| formula | space group | system | functional | result |
|---|---|---|---|---|
| BaSrPb4O6 | Amm2 | - | PBEsol | hole mass (harmonic mean over directions) 0.597 m_e |
| Au6BBi2 | Fm-3m | - | r²SCAN | density 15.57 g/cm³; mean distance to the nearest neighbour 2.459 Å; lattice constant a 8.824 Å; mean distance from the Au site to its first shell of neighbours 2.270 Å |
| Ba3PSb | Pmmn | - | GLLB-SC | theoretical smallest direct gap 1.665 eV |
| As4Te5 | P21/m | at 2 GPa | r2SCAN+D3(BJ) | volume 29.9 Å³/atom |
| ZrSnPtSe6 | P3m1 | - | LDA | formation energy -0.70 eV/atom |
| Y4Ag4Se3STe4 | Pm | +3.6% shear strain between [001] and [010] | HSE06 | theoretical band gap 2.21 eV |
| Y3Fe2Au | P4/mmm | - | HSEsol | theoretical band gap 0.00 eV |
| Ta2Sn | I4/mmm | - | PET-OMat-S (machine-learned potential) | elastic constant C44 98.37 GPa; Poisson's ratio (Hill average) 0.282; longitudinal speed of sound in a polycrystal 4.393 km/s; transverse speed of sound in a polycrystal 2.419 km/s; elastic Debye temperature 299.4 K |